Computed values

Calculations on the point defect P<sub>i</sub> in nickel monoaluminide [No. 221] (p(PH<sub>3</sub>) = p(H<sub>2</sub>) = 1 bar, assuming no compound formation) with RPBE on rescaled r2SCAN geometries (remark: not checked against measurements) yield a log10 of the solubility in P atoms per host atom (100 °C) of -49.7, a log10 of the solubility in P atoms per host atom (400 °C) of -26.8 and a log10 of the solubility in P atoms per host atom (800 °C) of -16.1. With r2SCAN ΔSCF on r2SCAN+rVV10 geometries, we obtain for a surface Ge atom (bonded to Si and 2 Ge, and to Si of the adsorbate; 0.3 Å below the adsorbate-free surface's top heavy atom) beside reacted SiMe3Cl (split into C3H9Si (on Ge) and Cl (on Si)) on clean Si<sub>0.5</sub>Ge<sub>0.5</sub>(100)-p(2×2) with buckled dimers (θ = 0.82 nm⁻²) (remark: its lab check passed, but had no case like this; one random arrangement of the alloy; a 3p hole stands in for the 3d one; other products may be lower) a core-level Ge 3d5/2 binding energy (from the vacuum level of the adsorbate-free surface, calibrated to one measured line) of 33.85 eV, a core-level Ge 3d5/2 binding-energy shift (relative to the substrate's own line) of -0.07 eV, an initial-state part of the Ge 3d5/2 shift (relative to the substrate's own line) of -0.12 eV and a final-state (screening) part of the Ge 3d5/2 shift (relative to the substrate's own line) of 0.05 eV. Calculations on the 180° DW on (110) in o-HfO<sub>2</sub> (Pca21) (with the tetragonal pattern reversed and the polar layers in register) with DFT (r2SCAN) (remark: not checked against measurements) yield a wall energy of 184.7 mJ/m², a barrier for the whole wall to move one step (with oxygen crossing the cation plane) of 53.6 mJ/m² and a change in polarization across the wall (with oxygen crossing the cation plane) of 138.7 μC/cm². With LAK on r2SCAN geometries, we obtain for an O atom (bonded to 3 In; to 3 In and 1 Zn without the defect; 2.57 Å from the defect) at an O vacancy (charge +2; the missing O was bonded to 1 In, 1 Ga and 2 Zn; nearest metals Zn at 2.1 Å, In at 2.5 Å, Ga at 2.6 Å, Zn at 2.7 Å and Zn at 3.5 Å) in amorphous indium gallium zinc oxide with an atomic ratio of In:Ga:Zn = 4:2:3 (remark: such values missed their lab check; a learned potential made the glass; includes a lasting rearrangement of the glass) a quadrupole coupling C_Q of ¹⁷O of 4.23 MHz. With hybrid DFT (HSE06), we obtain for Sn_Hf in free-standing monolayer 1T-HfSe<sub>2</sub> (remark: a charge is only barely stable) a most stable charge with Fermi level in mid gap of 0.00 e, a highest stable charge of 0.00 e and a lowest stable charge of -2 e. With DFT (r2SCAN), we obtain for an extra calcium atom in fluorosilicate glass (SiOF) with F content of 7% (charge state q = +1, lowest-energy site per supercell, averaged over supercells) (remark: this method missed its lab check; the glass is a bond-switching model; charge or spin leaves the guest in some cells) a distance from Ca to its nearest atom of 2.34 Å. Calculations on an O atom (neighbours In at 2.05 Å (which has 5 O), In at 2.08 Å (6 O), In at 2.11 Å (6 O)) in amorphous In-Ga-Zn oxide (In:Ga:Zn = 4:1:1) (defect-free, quenched sample 3, 1 eV broadening, energy scale calibrated to ZnO's measured peak) with r2SCAN with half a core hole (remark: such values missed their lab check; a learned potential made the glass) yield an onset of the O K-edge absorption (where the cross-section reaches 0.25 Mb) of 531.32 eV, a centroid of the O K-edge absorption (over 528 to 548 eV) of 538.34 eV, a peak energy of the O K-edge absorption (1st of 2 peaks) of 533.3 eV and a peak energy of the O K-edge absorption (2nd of 2 peaks) of 538.1 eV. Calculations on the gas-phase dissociative ionization e⁻ + TiCl4(NMe3) → TiCl3(NMe3) + Cl⁺ + 2 e⁻ with B2GP-PLYP-D3(BJ)//ωB97X-D3(BJ) (remark: not checked against measurements) yield a thermochemical threshold energy at 0 K of 16.07 eV. Calculations on the gas-phase dissociative ionization e⁻ + IrCp(chd) → Ir(chd) + Cp⁺ + 2 e⁻ (chd: 1,3-cyclohexadiene) with PBE0-D3(BJ)//ωB97X-D3(BJ) (remark: not checked against measurements) yield a thermochemical threshold energy at 0 K of 13.70 eV. Calculations on monoclinic gallium sesquioxide (relaxation time approximation (RTA), T = 300 K) with r2SCAN + Boltzmann transport (3- and 4-phonon and isotope scattering) yield a phonon frequency (below which 10% of the heat is carried) of 0.72 THz, a phonon frequency (below which 50% of the heat is carried) of 2.3 THz and a phonon frequency (below which 90% of the heat is carried) of 6.5 THz. Calculations on the etch step (*O)2SiF2 + HCl(g) + H2O(g) → (*O)SiClF2 + *OH + H2O(g) (HCl breaking the Si-O back bond, with H2O as the proton's relay) on α-quartz SiO2(0001) with 9.7 geminal silanols per nm² (1.44 nm² cell) with RPBE//r2SCAN+rVV10 (remark: not checked against measurements; a better way to the gas may need less) yield a desorption energy of the gaseous product of 0.07 eV. With harmonic transition-state theory on rev-vdW-DF2, we obtain for the reaction cod* → cyclo[CCH2CH2CHCHCH2CH2CH]* + H* on Rh(211) (cod: 1,5-cyclooctadiene) (remark: this method missed its lab check on barriers) a log10 of the forward rate constant in s⁻¹ (200 °C) of 9.7, a log10 of the forward rate constant in s⁻¹ (300 °C) of 10.2, a log10 of the forward rate constant in s⁻¹ (400 °C) of 10.6, a log10 of the backward rate constant in s⁻¹ (300 °C, per site at unit coverages) of 6.9 and a log10 of the reaction probability per collision from the gas (300 °C) of 0.0. With harmonic transition-state theory on RPBE//rev-vdW-DF2, we obtain for the reaction Ru(Me-amd)2(CO)2* → Ru(CH3NC(CH3)NCH2)(Me-amd)(CO)2* + H* on Ru(0001) precovered with 5.0 O per nm² (1.59 nm² cell, Me-amd: N,N'-dimethylacetamidinate) (remark: may be too fast, as any rise to the separated fragments isn't counted) a log10 of the reaction probability per collision from the gas (300 °C, if the layer doesn't block it) of -21.9. With LAK on r2SCAN geometries, we obtain for a Ga atom (bonded to 4 O; 3.72 Å from the defect) at interstitial H (charge +1; as a hydroxyl; nearest metals Ga at 2.4 Å, In at 2.7 Å, Ga at 3.3 Å, Zn at 3.5 Å and Ga at 3.7 Å) in low-density amorphous structure of InGaZnO<sub>4</sub> at 4.75 grams per cubic centimetre (remark: such values missed their lab check; a learned potential made the glass) a quadrupole coupling C_Q of ⁷¹Ga of -22.3 MHz. With a mean-field microkinetic model on r2SCAN+rVV10//rev-vdW-DF2 (worse than guessing on published processes), we obtain for NiSi growth by thermal ALD from nickel acetylacetonate, Ni(acac)2, followed by SiH<sub>3</sub>N(CH<sub>3</sub>)<sub>2</sub> on a NiSi(111) surface terminated by both Ni and Si (doses: 10 Pa for 2 s then 100 Pa for 10 s, with 5 s purges, acac: acetylacetonate) (remark: this model missed its lab check; growth from the precursor alone may be false; the model has no sink for the precursor's carbon, so any that stays limits growth; saturation is unsure, as dense layers rebuild the surface; no growth of NiSi, with solid C favoured; that may be false, as this functional puts deposition too far uphill) a net Ni growth per cycle (300 °C) of 0.00 atoms/nm² and a net Si growth per cycle (300 °C) of 0.00 atoms/nm². With HSE06 on r2SCAN geometries, we obtain for an H atom (neighbours Ga at 1.56 Å (which has 3 O); nearest O at 2.79 and 2.86 Å) at an O vacancy holding one H (charge +1; as H on metal; the missing O was bonded to 1 In, 1 Ga and 1 Zn; nearest metals Ga at 2.0 Å, Zn at 2.3 Å, In at 2.7 Å, Zn at 3.3 Å and Zn at 3.5 Å) in amorphous indium gallium zinc oxide with an atomic ratio of In:Ga:Zn = 1:3:6 (remark: such values missed their lab check, which had only other elements; a learned potential made the glass; includes a lasting rearrangement of the glass) a quadrupole coupling C_Q of ²H of 0.076 MHz and a field-gradient asymmetry η of 0.02. Calculations on the reaction Ni* + 2 Hhfac(g) → Ni vacancy holding 2 H + Ni(hfac)2(g) at a top Ni atom (originally bonded to 5 O) on bare NiO(100) (1.38 nm² cell) with rev-vdW-DF2//r2SCAN+rVV10 (remark: r2SCAN+rVV10 missed its lab check on which materials etch; a structure isn't fully relaxed; another spin state is close in energy) yield an overall reaction energy per atom removed of -0.89 eV. Calculations on interstitial Al in γ-InSe [R3m] (in the growth that favours it most, with chemical potentials relative to the elements of -0.72 eV for Al) with r2SCAN+rVV10 with HSE06 band edges (remark: a lower state may be missing; the guest may have taken a host atom's site; not checked against measurements) yield a formation energy with Fermi level at valence band top (charge +1) of 0.74 eV and a formation energy with Fermi level in mid gap of 1.31 eV. With DFT (r2SCAN), we obtain for interstitial O in amorphous In-Ga-Zn oxide (In:Ga:Zn = 2:1:1) (at a site where it rests at charge 0 as a peroxide ion, with O bonded to In at 2.19 Å, In at 2.19 Å, and O bonded to Zn at 1.94 Å, Zn at 2.04 Å, Fermi level at the conduction band minimum, against ½O2) (remark: a learned potential made the glass; not checked against measurements, and a related check on crystals missed; a single hole may be bound too weakly; one site in one model) a formation energy (charge -1) of -0.05 eV. With DD-PBE0 on HSE06 geometries, we obtain for the point defect H<sub>i</sub> in diamond cubic elemental silicon [No. 227] (charge 0, spin 1/2, about D3d symmetry, nucleus: Si with 4 Si at 2.35 to 2.36 Å, 4.46 Å from the atom with the most spin, mean of 6 alike) (remark: this charge is never the stable one; probably depends on the cell's size) a net spin on the atom (in its Voronoi cell) of 0.004 electrons. With scalar-relativistic Hartree-Fock, we obtain for an isolated pair of neutral Br and Zr atoms (lowest electronic state found, classical scattering by the repulsive part of the potential, by centre-of-mass energy) (remark: not checked against measurements) a momentum-transfer cross section (at 100 eV) of 4.96 Å², a momentum-transfer cross section (at 300 eV) of 2.99 Å², a momentum-transfer cross section (at 1000 eV) of 1.54 Å² and a momentum-transfer cross section (at 3000 eV) of 0.817 Å². Calculations on Zn/O co-doped AlN (2.08% Zn on metal sites, 2.08% O on anion sites) constrained to the flat-layered hexagonal geometry (relaxed lattice parameters and positions (zero stress), one Al<sub>47</sub>ZnN<sub>47</sub>O SQS, no configurational averaging) with r2SCAN+rVV10 (remark: not checked against measurements) yield a lattice constant a of 3.292 Å and a lattice constant c of 4.143 Å. With PBEsol on HSE06 geometries, we obtain for P on N's site in β-Si3N4 [P63/m] (charge +1, spin 1/2, on the N site with 3 Si at a mean 1.73 Å, about C3h symmetry, nucleus: N with 3 Si at 1.73 Å, 5.77 Å from the atom with the most spin, mean of 2 alike) (remark: this charge is never the stable one) an isotropic ¹⁴N hyperfine coupling a of 0.51 MHz, an axial ¹⁴N hyperfine coupling b (A∥ = a + 2b) of 0.46 MHz, a quadrupole coupling eQVzz/h of ¹⁴N of -2.02 MHz and a net spin on the atom (in its Voronoi cell) of 0.008 electrons. Calculations on germanium (space group Fd-3m) substitutionally doped with tin to 8.1×10²⁰ atoms/cm³ (1.85 atomic percent) (neutral dopants in a periodic supercell, undoped r2SCAN lattice parameters, without SOC, CBM taken at L) with HSE06 on r2SCAN geometries (remark: not checked against measurements; the band edge that is followed isn't the host's outermost in this method) yield a theoretical band gap of the undoped host of 0.752 eV.